Computed values

Task: estimate the r2SCAN+rVV10 result for Pt at the Hf position in 1T-hafnium disulfide in P-3m1, No. 164.
Answer: r_min(Pt–S), charge state q = 0 2.43 Å, displacement of Pt from the lattice site in charge state 0 0.00 Å, r_min(Pt–S), charge state q = -1 2.42 Å, displacement of Pt from the lattice site in charge state -1 0.00 Å, r_min(Pt–S), charge state q = -2 2.40 Å and displacement of Pt from the lattice site in charge state -2 0.07 Å

Q: What does r2SCAN+rVV10 give for Pt on Pb's site in galena (PbS) in Fm-3m?
A: The r_min(Pt–S), charge state q = +2 is 2.44 Å, the displacement of Pt from the lattice site in charge state +2 is 0.01 Å, the r_min(Pt–S), charge state q = 0 is 2.41 Å, the displacement of Pt from the lattice site in charge state 0 is 0.01 Å, the r_min(Pt–S), charge state q = -2 is 2.30 Å and the displacement of Pt from the lattice site in charge state -2 is 1.71 Å.